First-principles data

Mg3Pt2Cu (Cmmm) | HSE | lowest Γ-point phonon frequency excluding acoustic modes (imaginary reported as negative) 78.31 cm⁻¹